[r²SCAN, without spin-orbit coupling, at 300 K] ordered Ba0.5Ca0.5TiO3 in Amm2, #38: density-of-states mass of the electrons = 1.85 mₑ, density-of-states mass of the holes = 3.29 mₑ
[HSE06+D3] ZnGaPS in R3m: calculated band gap = 2.79 eV